Calculated properties

PET-OMat-S (machine-learned potential) predicts that WTaAs₃ (space group C2/m, No. 12) has a volume of 19 Å³/atom.